- NiAs-type titanium monoselenide, (11-20) face, 5.0 Å thick: SevenNet-0 (machine-learned potential) surface energy 0.66 J/m²